First-principles data

compound  space group  case  functional  remark  result
orthorhombic ordered Cu₃Sn₀.₅Si₀.₅  Pmm2  -  PET-OMAD-S (machine-learned potential)  -  B0 130 GPa
tetragonal Ba₂PbSnO₆  P4/mmm  under biaxial strain of +0.5% in the (001) plane  DFT-PBEsol  doubtful  average DOS within approximately ±0.2 eV of the Fermi level 0.050 states/eV per atom